Simulation summary

the aqueous cleavage of the Si-H bond of Si(SiH3)(CH3)(OH)-H (a cluster model of silicon with carbon) by F⁻, 3 further explicit waters, etchant at 1 mol/L, an alternative to the lowest path found, associative path by LC-ωPBE-D3(BJ)/SMD//B3LYP-D4 (remark: this method missed its lab check) -> Gibbs free energy barrier at 25 °C (largest rise from the reactants or any preceding minimum) 96.1 kJ mol⁻¹
NH₃-assisted hydrolysis of the Si–N bond in the silicon nitride cluster model Si(OH)₃-NHSiH₃ in aqueous solution, associative pathway, 3 additional explicit waters, etchant concentration 1 mol/L by ωB97M-V/SMD//B3LYP-D4 (remark: this method missed its lab check; ωB97M-V's Si-N barriers are far below those from measured etch rates) -> Gibbs free energy barrier at 25 °C (largest rise from the reactants or any preceding minimum) 59.1 kJ mol⁻¹, decadic logarithm of the Eyring–Polanyi rate per bond in s⁻¹ at 25 °C with etchant at 1 mol dm⁻³ 2.4, dilute-limit log k at 25 °C (k = second-order Eyring rate constant per bond in M⁻¹ s⁻¹) 2.4
SiO₂ etching in water (cluster Si(OSiH₃)F₂-OSiH₃, Si-O bond broken by 2 HF), 3 more waters included explicitly, 1 mol dm⁻³ etchant with its components already associated, proceeds associatively, not by the lowest path found by LC-ωPBE-D3(BJ)/SMD//B3LYP-D4 (remark: this method missed its lab check) -> Gibbs free energy barrier at 25 °C (largest rise from the reactants or any preceding minimum) 56.0 kJ mol⁻¹
the aqueous cleavage of the Si-Si bond of SiH2(OH)-SiF3 (a cluster model of silicon) by HF2⁻, 3 further explicit waters, etchant at 1 mol/L, an alternative to the lowest path found, associative path by ωB97M-V/C-PCM//B3LYP-D4 (remark: this method missed its lab check) -> Gibbs free energy barrier at 25 °C (largest rise from the reactants or any preceding minimum) 25.4 kJ mol⁻¹
Mo–O bond cleavage in MoO₂(OH)-OMoO₂OH (MoO₃ cluster model) by acetic acid in aqueous solution, +3 explicit H₂O, c(etchant) = 1 mol/L, metal first coordinates the entering group, alternative to the most favorable path found by ωB97M-V/C-PCM//B3LYP-D4 (remark: this method missed its lab check; the metal has fewer neighbors than in many solids, so may react far more easily than its film; the metal may hold too few waters; ωB97M-V's barriers on metals are below measured ones; forms with a further bridge, which can be much lower, were left out) -> Gibbs free energy barrier at 25 °C (largest rise from the reactants or any preceding minimum) 97.6 kJ mol⁻¹
aqueous-phase reaction of H₃PO₄ with Si(SiH₃)(OH)₂-SiH₃ (Si cluster model) that breaks the Si-Si bond, explicit solvation by 3 further H2O, 1 mol dm⁻³ etchant, associative mechanism as an alternative to the lowest route found by r²SCAN-D4/SMD//B3LYP-D4 (remark: this method missed its lab check) -> Gibbs free energy barrier at 25 °C (largest rise from the reactants or any preceding minimum) 90.1 kJ mol⁻¹
aqueous cleavage of the Si-O bond of Si(CH3)(OH)2-OSiH3 (a cluster model of a low-k organosilicate) by water (helped by NH4⁺), explicit solvation by 3 further H2O, 1 mol dm⁻³ etchant, associative mechanism as an alternative to the lowest route found by PBE0-D3(BJ)/SMD//B3LYP-D4 (remark: this method missed its lab check) -> Gibbs free energy barrier at 25 °C (largest rise from the reactants or any preceding minimum) 114.2 kJ mol⁻¹
the aqueous cleavage of the Ge-O bond of Ge(OH)F2-OGe(OH)3 (a cluster model of GeO2) by F⁻, 3 further explicit waters, etchant at 1 mol/L, an alternative to the lowest path found, associative path by ωB97M-V/C-PCM//B3LYP-D4 (remark: this method missed its lab check) -> Gibbs free energy barrier at 25 °C (largest rise from the reactants or any preceding minimum) 32.5 kJ mol⁻¹
aqueous Ge-H scission on germanium (GeH(GeH₃)₂-H cluster) with F⁻ as the etching species, microsolvated by 2 additional H2O, c(etchant) = 1 mol/L, direct path without an adduct by ωB97M-V/SMD//B3LYP-D4 (remark: this method missed its lab check; ωB97M-V's barriers for Ge and SiGe are far above those from measured etch rates) -> Gibbs free energy barrier at 25 °C (largest rise from the reactants or any preceding minimum) 165.4 kJ mol⁻¹, decadic logarithm of the Eyring–Polanyi rate per bond in s⁻¹ at 25 °C with etchant at 1 mol dm⁻³ -16.2, dilute-limit log k at 25 °C (k = second-order Eyring rate constant per bond in M⁻¹ s⁻¹) -16.2
the aqueous cleavage of the Si-Si bond of SiH(SiH3)(OH)-SiH3 (a cluster model of silicon) by OH⁻, 3 further explicit waters, etchant at 1 mol/L, associative path by ωB97M-V/C-PCM//B3LYP-D4 (remark: this method missed its lab check) -> Gibbs free energy barrier at 25 °C (largest rise from the reactants or any preceding minimum) 49.7 kJ mol⁻¹, decadic logarithm of the Eyring–Polanyi rate per bond in s⁻¹ at 25 °C with etchant at 1 mol dm⁻³ 4.1
H₃PO₄-induced Si–N scission of Si(OSiH₃)₃-NHSiH₃ (SiON cluster model) in water, associative pathway, 3 additional explicit waters, etchant concentration 1 mol/L by LC-ωPBE-D3(BJ)/SMD//B3LYP-D4 (remark: this method missed its lab check; ωB97M-V's Si-N barriers are far below those from measured etch rates) -> Gibbs free energy barrier at 25 °C (largest rise from the reactants or any preceding minimum) 52.5 kJ mol⁻¹, decadic logarithm of the Eyring–Polanyi rate per bond in s⁻¹ at 25 °C with etchant at 1 mol dm⁻³ 3.6
the aqueous cleavage of the Si-Si bond of Si(BH3⁻)(SiH3)(OH)-SiH3 (a cluster model of silicon with boron) by F⁻, 3 further explicit waters, etchant at 1 mol/L, direct path with no adduct by r²SCAN-D4/SMD//B3LYP-D4 (remark: this method missed its lab check; continuum solvation is poor at so high a charge) -> Gibbs free energy barrier at 25 °C (largest rise from the reactants or any preceding minimum) 86.7 kJ mol⁻¹, decadic logarithm of the Eyring–Polanyi rate per bond in s⁻¹ at 25 °C with etchant at 1 mol dm⁻³ -2.4